{"formula": "Al(CH3)-covered Al/Co-terminated CoAl(110)", "case": "0.91 nm² cell", "xc": "rev-vdW-DF2", "remark": "not checked against measurements", "mean reaction energy per adsorbate for forming the adlayer from Al(s), CH4(g) and H2(g), at 8.8 nm⁻² [eV]": -0.78}